First-principles data

PBEsol predicts that a K_{Ga} center in GaAs (net charge -2, off-centre K in the optimised geometry) (remark: from a small supercell, whose images affect the defect strongly) has an interatomic distance between K and the closest of the arsenic atoms neighboring it or its unrelaxed position of 2.87 angstrom and a distance r(K–As) for the 2nd to 4th nearest of the As atoms adjacent to K or to its site before relaxation of 2.91 angstrom.